First-principles data

revPBE run on SrPdCdGa2 (space group P4/nmm), (110) surface, 4.4 Å film (remark: doubtful: it includes the strain energy of another functional's geometry) finished: E_surf = 0.78 J m-2
DFT (PBEsol) run on Cd2SSe (space group P63mc), (10-10) surface, 7.3 Å film finished: E_surf = 0.40 J m-2